First-principles data

Calculations on MgIn₂GeN₄ [I4̄2m, #121] with hybrid DFT (HSE06) yield an effective mass of electrons of 0.17 m_0. Calculations on NbNi₂Si₂ [I4/mmm, #139] with HISS yield a calculated band gap of 0.00 eV. Calculations on Ti₃Zn₂Cd [Cmmm, #65] with PBEsol+SOC yield a magnetic moment per atom of 0.28 μB per atom. With DFT (r2SCAN), we obtain for Al₃PAsSb [P3m1, #156] a V/N of 24.1 Å^3/atom. With DFT (PBEsol), we obtain for Cd6STe5 [C2/m] a ρ of 7.230 g/cm3, a mean nearest-neighbour distance of 2.880 angstrom, a lattice parameter along the a axis of 21.73 angstrom, a b lattice parameter of 4.133 angstrom, a c-axis lattice parameter of 7.275 angstrom and a β angle of the conventional unit cell of 109.1 degrees. With DFT (r2SCAN), we obtain for La₃ScS₄ [Cmmm, #65] (in the La₃YS₄ lattice) an electronic density of states near the Fermi level (within about 0.2 eV) of 0.566 states/eV per atom. Calculations on YAu₂Si₂ [I4/mmm, #139] (shear strain of +4.5% between the [110] and [001] directions) with DFT (PBEsol) yield a calculated band gap of 0.00 eV. With DD-RSH-CAM, we obtain for MgZrIrTl [F4̄3m, #216] a calculated band gap of 0.73 eV. Calculations on AuInSb₂ [Pmm2, #25] with DFT (r2SCAN) yield a V/N of 24.4 Å^3/atom. Calculations on Ga₃B₄P₇ [I4̄m2, #119] (-3% biaxial strain parallel to (100)) with HISS yield a calculated lowest direct bandgap of 0.780 eV, a ΔE vs. the undeformed cell of 29.21 meV/atom and an average in-plane stress (tensile positive) of -10.99 GPa. With LDA+U, we obtain for Zn₆TiO₈ [Fm3̄m, #225] an effective mass of electrons of 0.26 m_0. Calculations on Pb₃CdSe₃Te [R3m, #160] with MACE-MPA-0 (machine-learned potential) yield an elastic tensor component C44 of 21.19 GPa, a Poisson's ratio (Voigt–Reuss–Hill average) of 0.348, an aggregate compressional wave velocity V_P of 2.912 km/s, a transverse wave speed c_T in a polycrystalline solid of 1.405 km/s and a θ_D from elastic constants of 152.0 K. Calculations on HfNb2Ti3N6 [P312] with r²SCAN-L yield a V/N of 10.6 Å^3/atom. With DFT (PBEsol), we obtain for LuIr [P6₃/mmc, #194] an electronic density of states near the Fermi level (within about 0.2 eV) of 0.953 states/eV per atom, a ⟨v_F⟩ of 3.732 10⁵ m/s, a G_H of 44.31 GPa, a VRH Young's modulus of 119.1 GPa, an elastic tensor component C11 of 161.2 GPa and an elastic tensor component C12 of 81.38 GPa. With DFT (r2SCAN), we obtain for LaY₂NO₂ [P3̄m1, #164] an E_form of -2.78 eV atom⁻¹. Calculations on K3H2Br [P-3m1] with rSCAN yield an effective mass of electrons of 0.49 m_0.